Computed values

Formula, Symmetry, Case, Theory, Remark, Result
AgO₄Ru, "C2/c, no. 15", "Mn_Ru center, 1 in 4", HISS, -, density of states within about 0.4 eV of the Fermi energy 0.188 states/eV per atom
AuBaMgZn, "R3m, no. 160", "Mg_Au⁰ center, 32-atom cell", HSE06 hybrid DFT, -, density of states within about 0.4 eV of the Fermi energy 0.505 states/eV per atom
CaLaPt₄, "F-43m, no. 216", "Ca_La⁰ center, 24-atom cell", r2SCAN meta-GGA, -, density of states within about 0.4 eV of the Fermi energy 0.583 states/eV per atom
CMoNTi, "P-3m1, no. 164", "Zr_Ti center (next to 6 N), 1 in 8", HISS+SOC, "doubtful: the cells may be in different spin or electronic states, so their differences needn't come from the stated change", density of states within about 0.4 eV of the Fermi energy 0.321 states/eV per atom
Mo₃NbSe₈, "P-6m2, no. 187", "V_Mo⁰ center (site 1 of 2), 36-atom cell", rev-vdW-DF2, -, density of states within about 0.4 eV of the Fermi energy 0.491 states/eV per atom
YPd3Au4, C2/m, "neutral Y-on-Pd antisite (next to 8 Au and 4 Pd), 32-atom cell", HSE06 hybrid DFT, -, density of states within about 0.4 eV of the Fermi energy 0.320 states/eV per atom
Bi₃Pd₃Sb, "R-3, no. 148", "Au_Bi center, 1 in 12", DFT (PBEsol), -, density of states within about 0.4 eV of the Fermi energy 0.461 states/eV per atom
Al₄CrHf, "Pmma, no. 51", "V_Cr⁰ center, 24-atom cell", r2SCAN meta-GGA, -, density of states within about 0.4 eV of the Fermi energy 0.463 states/eV per atom; near-E_F spin polarization -6.11 %; cell spin magnetic moment 6.736 μB; largest atomic spin magnetic moment 2.358 μB
LaScNi4, F-43m, "neutral Ni vacancy, 24-atom cell", DFT-LDA, -, density of states within about 0.4 eV of the Fermi energy 0.758 states/eV per atom
CuGa₂V, "P4/mmm, no. 123", "Ga_V⁰ center, 32-atom cell", r²SCAN+SOC, -, density of states within about 0.4 eV of the Fermi energy 0.429 states/eV per atom
Nb₆TaTi, "Amm2, no. 38", "V_Ta⁰ center, 32-atom cell", r²SCAN+SOC, -, density of states within about 0.4 eV of the Fermi energy 1.268 states/eV per atom
Al₂HfMg, "P4/mmm, no. 123", -, r²SCAN+rVV10+SOC, -, density of states within about 0.4 eV of the Fermi energy 0.307 states/eV per atom